amorphous In-Ga-Zn oxide (In:Ga:Zn = 1:3:2), In atom (neighbours O at 2.11, 2.15, 2.15, 2.19 and 2.25 Å; H at 2.17 Å; nearest metal Ga at 2.99 Å; 2.17 Å from the defect) at interstitial H (charge 0; as H on metal; nearest metals Zn at 1.9 Å, In at 2.2 Å, Ga at 2.2 Å, Ga at 3.1 Å and Ga at 3.3 Å) | LAK on r2SCAN geometries (remark: a learned potential made the glass; the structure isn't a minimum in HSE06; this form is never the stable one in HSE06) | N$_{s}$↑ − N$_{s}$↓ in the atom's PAW sphere -0.008 electrons | p spin population ρ$_{p}$ inside the atom's PAW sphere -0.007 electrons | n$_{d}$↑ − n$_{d}$↓ in the atom's PAW sphere 0.003 electrons
amorphous InGaZnO4, O atom (neighbours Ga at 1.85 Å (which has 3 O), Zn at 2.01 Å (4 O), Zn at 2.04 Å (4 O), Zn at 2.12 Å (5 O); 3.21 Å from the defect) at an O vacancy (charge +1; the missing O was bonded to 2 In, 1 Ga and 1 Zn; nearest metals Ga at 1.7 Å, In at 2.4 Å, Zn at 2.6 Å, In at 2.8 Å and Zn at 3.2 Å) | r2SCAN (remark: a learned potential made the glass; this form is never the stable one in HSE06) | N$_{s}$↑ − N$_{s}$↓ in the atom's PAW sphere 0.005 electrons | p spin population ρ$_{p}$ inside the atom's PAW sphere 0.044 electrons
amorphous oxide of Ga and Zn in the atomic ratio 1:1, O atom (neighbours Ga at 1.83 Å (which has 3 O), Ga at 1.86 Å (4 O), Zn at 1.94 Å (4 O); 5.49 Å from the defect) at an O vacancy holding one H (charge 0; as H on metal; the missing O was bonded to 3 Ga; nearest metals Ga at 1.8 Å, Ga at 1.9 Å, Ga at 2.3 Å, Zn at 3.1 Å and Zn at 3.2 Å) | LAK on r2SCAN geometries (remark: a learned potential made the glass; this form is never the stable one in HSE06) | N$_{s}$↑ − N$_{s}$↓ in the atom's PAW sphere 0.005 electrons | p spin population ρ$_{p}$ inside the atom's PAW sphere 0.091 electrons
amorphous In-Ga oxide (In:Ga = 1:5), Ga atom (neighbours O at 1.81, 1.84, 1.85 and 1.86 Å; nearest metal Ga at 2.84 Å; 2.88 Å from the defect) at interstitial H (charge 0; as unbonded H; nearest metals Ga at 2.2 Å, Ga at 2.9 Å, Ga at 3.0 Å, Ga at 3.1 Å and Ga at 3.1 Å) | r2SCAN (remark: a learned potential made the glass; this form is never the stable one in HSE06) | N$_{s}$↑ − N$_{s}$↓ in the atom's PAW sphere -0.001 electrons | p spin population ρ$_{p}$ inside the atom's PAW sphere -0.002 electrons | n$_{d}$↑ − n$_{d}$↓ in the atom's PAW sphere 0.001 electrons
amorphous oxide of Ga and Zn in the atomic ratio 2:1, Ga atom (neighbours O at 1.86, 1.86, 1.89 and 1.94 Å; nearest metal Ga at 3.09 Å; 4.28 Å from the defect) at an O vacancy (charge +1; the missing O was bonded to 2 Ga and 2 Zn; nearest metals Ga at 1.8 Å, Ga at 2.0 Å, Zn at 2.5 Å, Zn at 2.5 Å and Zn at 2.8 Å) | LAK on r2SCAN geometries (remark: a learned potential made the glass; this form is never the stable one in HSE06) | N$_{s}$↑ − N$_{s}$↓ in the atom's PAW sphere 0.020 electrons | p spin population ρ$_{p}$ inside the atom's PAW sphere 0.012 electrons | n$_{d}$↑ − n$_{d}$↓ in the atom's PAW sphere 0.001 electrons
amorphous Ga-Zn oxide (Ga:Zn = 5:1), Ga atom (neighbours O at 1.79, 1.86 and 1.90 Å; H at 1.59 Å; nearest metal Ga at 3.05 Å; 1.59 Å from the defect) at an O vacancy holding one H (charge 0; as H on metal; the missing O was bonded to 3 Ga; nearest metals Ga at 1.8 Å, Ga at 2.0 Å, Ga at 2.1 Å, Ga at 3.2 Å and Ga at 3.4 Å) | LAK on r2SCAN geometries (remark: a learned potential made the glass; it may ionize in a larger cell; this form is never the stable one in HSE06) | N$_{s}$↑ − N$_{s}$↓ in the atom's PAW sphere 0.005 electrons | p spin population ρ$_{p}$ inside the atom's PAW sphere 0.008 electrons | n$_{d}$↑ − n$_{d}$↓ in the atom's PAW sphere 0.006 electrons
amorphous multicomponent oxide with In, Ga and Zn cations in a mole ratio of 4:2:3, Ga atom (neighbours O at 1.83, 1.88, 1.89 and 2.28 Å; nearest metal Zn at 2.83 Å; 1.8 Å from the defect) at an O vacancy (charge +1; the missing O was bonded to 1 In and 2 Ga; nearest metals Ga at 1.8 Å, In at 1.9 Å, Ga at 2.9 Å, In at 3.0 Å and Zn at 3.3 Å) | HSE06 on r2SCAN geometries (remark: a learned potential made the glass; this form is never the stable one in HSE06) | N$_{s}$↑ − N$_{s}$↓ in the atom's PAW sphere 0.034 electrons | p spin population ρ$_{p}$ inside the atom's PAW sphere 0.063 electrons | n$_{d}$↑ − n$_{d}$↓ in the atom's PAW sphere 0.014 electrons
amorphous oxide of In and Zn in the atomic ratio 1:3, Zn atom (neighbours O at 1.98, 2.00, 2.02 and 2.04 Å; H at 1.77 Å; nearest metal Zn at 3.00 Å; 1.77 Å from the defect) at an O vacancy holding two H (charge +1; as two H on metals; the missing O was bonded to 4 Zn; nearest metals Zn at 1.7 Å, Zn at 2.0 Å, Zn at 2.5 Å, Zn at 3.2 Å and Zn at 3.5 Å) | HSE06 on r2SCAN geometries (remark: a learned potential made the glass; the structure isn't a minimum in HSE06; this form is never the stable one in HSE06) | N$_{s}$↑ − N$_{s}$↓ in the atom's PAW sphere -0.015 electrons | p spin population ρ$_{p}$ inside the atom's PAW sphere -0.013 electrons | n$_{d}$↑ − n$_{d}$↓ in the atom's PAW sphere 0.075 electrons
amorphous oxide of In and Zn in the atomic ratio 1:2, In atom (neighbours O at 2.08, 2.08, 2.15, 2.18 and 2.23 Å; nearest metal Zn at 3.10 Å; 4.15 Å from the defect) at an O vacancy (charge +1; the missing O was bonded to 2 In and 2 Zn; nearest metals In at 1.7 Å, Zn at 2.2 Å, Zn at 2.5 Å, In at 2.6 Å and Zn at 2.9 Å) | HSE06 on r2SCAN geometries (remark: a learned potential made the glass; it may ionize in a larger cell; this form is never the stable one in HSE06) | N$_{s}$↑ − N$_{s}$↓ in the atom's PAW sphere 0.002 electrons | p spin population ρ$_{p}$ inside the atom's PAW sphere 0.001 electrons | n$_{d}$↑ − n$_{d}$↓ in the atom's PAW sphere 0.001 electrons
amorphous In-Ga-Zn oxide (In:Ga:Zn = 1:2:1), Ga atom (neighbours O at 1.82, 1.88 and 1.92 Å; nearest metal Zn at 3.17 Å; 1.9 Å from the defect) with the most spin in its sphere at an O vacancy (charge +1; the missing O was bonded to 1 In, 1 Ga and 1 Zn; nearest metals Ga at 1.9 Å, Zn at 2.3 Å, In at 2.5 Å, Ga at 3.2 Å and Zn at 3.2 Å) | LAK on r2SCAN geometries (remark: a learned potential made the glass; this form is never the stable one in HSE06) | N$_{s}$↑ − N$_{s}$↓ in the atom's PAW sphere 0.105 electrons | p spin population ρ$_{p}$ inside the atom's PAW sphere 0.081 electrons | n$_{d}$↑ − n$_{d}$↓ in the atom's PAW sphere 0.006 electrons
amorphous Ga-Zn oxide (Ga:Zn = 1:2), O atom (neighbours Zn at 1.93 Å (which has 3 O), Zn at 2.04 Å (4 O), Zn at 2.07 Å (4 O), Zn at 2.11 Å (4 O); 2.14 Å from the defect) at an O vacancy (charge +1; the missing O was bonded to 4 Zn; nearest metals Zn at 1.8 Å, Zn at 2.2 Å, Zn at 2.2 Å, Zn at 2.5 Å and Zn at 3.3 Å) | LAK on r2SCAN geometries (remark: a learned potential made the glass; it may ionize in a larger cell; this form is never the stable one in HSE06) | N$_{s}$↑ − N$_{s}$↓ in the atom's PAW sphere 0.010 electrons | p spin population ρ$_{p}$ inside the atom's PAW sphere 0.052 electrons
amorphous oxide of In and Ga in the atomic ratio 1:1, In atom (neighbours O at 2.09, 2.11, 2.11, 2.19 and 2.34 Å; nearest metal In at 3.05 Å; 2.17 Å from the defect) at an O vacancy (charge +1; the missing O was bonded to 2 In and 1 Ga; nearest metals Ga at 2.0 Å, In at 2.1 Å, In at 2.2 Å, Ga at 3.7 Å and In at 3.7 Å) | r2SCAN (remark: a learned potential made the glass; this form is never the stable one in HSE06) | N$_{s}$↑ − N$_{s}$↓ in the atom's PAW sphere 0.018 electrons | p spin population ρ$_{p}$ inside the atom's PAW sphere 0.015 electrons | n$_{d}$↑ − n$_{d}$↓ in the atom's PAW sphere 0.005 electrons
amorphous multicomponent oxide with In, Ga and Zn cations in a mole ratio of 2:1:2, O atom (neighbours In at 2.10 Å (which has 6 O), Zn at 2.17 Å (5 O), In at 2.29 Å (5 O), In at 2.35 Å (4 O); 2.88 Å from the defect) at an O vacancy (charge +1; the missing O was bonded to 2 In and 2 Zn; nearest metals In at 2.3 Å, In at 2.3 Å, Zn at 2.7 Å, Zn at 3.1 Å and In at 3.7 Å) | HSE06 on r2SCAN geometries (remark: a learned potential made the glass; it may ionize in a larger cell; this form is never the stable one in HSE06) | N$_{s}$↑ − N$_{s}$↓ in the atom's PAW sphere 0.010 electrons | p spin population ρ$_{p}$ inside the atom's PAW sphere 0.041 electrons
amorphous multicomponent oxide with In, Ga and Zn cations in a mole ratio of 3:1:2, Zn atom (neighbours O at 1.93, 1.96, 1.96 and 2.01 Å; nearest metal In at 2.98 Å; 2.66 Å from the defect) at interstitial H (charge 0; as H on metal; nearest metals In at 2.4 Å, Zn at 2.7 Å, Zn at 2.8 Å, Zn at 3.0 Å and In at 3.1 Å) | HSE06 on r2SCAN geometries (remark: a learned potential made the glass; the structure isn't a minimum in HSE06; this form is never the stable one in HSE06) | N$_{s}$↑ − N$_{s}$↓ in the atom's PAW sphere -0.002 electrons | p spin population ρ$_{p}$ inside the atom's PAW sphere -0.002 electrons | n$_{d}$↑ − n$_{d}$↓ in the atom's PAW sphere 0.003 electrons
amorphous oxide of In and Ga in the atomic ratio 1:2, O atom (neighbours Ga at 1.91 Å (which has 4 O), Ga at 1.91 Å (4 O), Ga at 1.94 Å (5 O); 2.4 Å from the defect) at an O vacancy holding two H (charge +1; as two H on metals; the missing O was bonded to 1 In and 2 Ga; nearest metals Ga at 1.8 Å, In at 2.4 Å, In at 3.1 Å, Ga at 3.3 Å and Ga at 3.4 Å) | HSE06 on r2SCAN geometries (remark: a learned potential made the glass; this form is never the stable one in HSE06) | N$_{s}$↑ − N$_{s}$↓ in the atom's PAW sphere 0.003 electrons | p spin population ρ$_{p}$ inside the atom's PAW sphere 0.026 electrons
amorphous Ga$_{2}$O$_{3}$, O atom (neighbours Ga at 1.88 Å (which has 4 O), Ga at 1.91 Å (5 O), Ga at 2.01 Å (5 O); 2.56 Å from the defect) at an O vacancy (charge +1; the missing O was bonded to 3 Ga; nearest metals Ga at 1.7 Å, Ga at 2.0 Å, Ga at 2.8 Å, Ga at 3.1 Å and Ga at 3.4 Å) | LAK on r2SCAN geometries (remark: a learned potential made the glass; it may ionize in a larger cell; this form is never the stable one in HSE06) | N$_{s}$↑ − N$_{s}$↓ in the atom's PAW sphere 0.021 electrons | p spin population ρ$_{p}$ inside the atom's PAW sphere 0.055 electrons
amorphous multicomponent oxide with In, Ga and Zn cations in a mole ratio of 5:1:3, O atom (neighbours In at 2.11 Å (which has 5 O), In at 2.14 Å (6 O), In at 2.15 Å (4 O), In at 2.17 Å (5 O); 2.64 Å from the defect) at an O vacancy (charge +1; the missing O was bonded to 4 In; nearest metals In at 2.0 Å, In at 2.4 Å, In at 2.6 Å, In at 2.6 Å and Zn at 3.3 Å) | HSE06 on r2SCAN geometries (remark: a learned potential made the glass; it may ionize in a larger cell) | N$_{s}$↑ − N$_{s}$↓ in the atom's PAW sphere 0.010 electrons | p spin population ρ$_{p}$ inside the atom's PAW sphere 0.048 electrons
amorphous In-Ga-Zn oxide (In:Ga:Zn = 1:3:6), O atom (neighbours Ga at 1.88 Å (which has 4 O), Ga at 1.91 Å (4 O), Zn at 1.97 Å (3 O); 5.93 Å from the defect) at an O vacancy holding one H (charge 0; as H on metal; the missing O was bonded to 2 Ga and 2 Zn; nearest metals Zn at 1.8 Å, Zn at 2.2 Å, Ga at 2.7 Å, Ga at 3.1 Å and Ga at 3.4 Å) | HSE06 on r2SCAN geometries (remark: a learned potential made the glass; this form is never the stable one in HSE06) | N$_{s}$↑ − N$_{s}$↓ in the atom's PAW sphere 0.011 electrons | p spin population ρ$_{p}$ inside the atom's PAW sphere 0.051 electrons
amorphous multicomponent oxide with In, Ga and Zn cations in a mole ratio of 2:3:1, In atom (neighbours O at 2.08, 2.13, 2.16, 2.22 and 2.22 Å; nearest metal Zn at 3.22 Å; 2.46 Å from the defect) at an O vacancy (charge +1; the missing O was bonded to 2 In and 1 Ga; nearest metals Ga at 1.8 Å, In at 2.5 Å, In at 2.5 Å, Zn at 2.9 Å and Ga at 3.0 Å) | HSE06 on r2SCAN geometries (remark: a learned potential made the glass; it may ionize in a larger cell; this form is never the stable one in HSE06) | N$_{s}$↑ − N$_{s}$↓ in the atom's PAW sphere 0.016 electrons | p spin population ρ$_{p}$ inside the atom's PAW sphere 0.007 electrons | n$_{d}$↑ − n$_{d}$↓ in the atom's PAW sphere 0.004 electrons
amorphous oxide of In and Ga in the atomic ratio 3:1, In atom (neighbours O at 2.11, 2.11, 2.17, 2.17 and 2.24 Å; nearest metal In at 3.09 Å; 2.2 Å from the defect) at an O vacancy (charge +1; the missing O was bonded to 4 In; nearest metals In at 2.0 Å, In at 2.2 Å, In at 2.3 Å, In at 3.0 Å and Ga at 3.2 Å) | r2SCAN (remark: a learned potential made the glass; it may ionize in a larger cell; this form is never the stable one in HSE06) | N$_{s}$↑ − N$_{s}$↓ in the atom's PAW sphere 0.013 electrons | p spin population ρ$_{p}$ inside the atom's PAW sphere 0.007 electrons | n$_{d}$↑ − n$_{d}$↓ in the atom's PAW sphere 0.005 electrons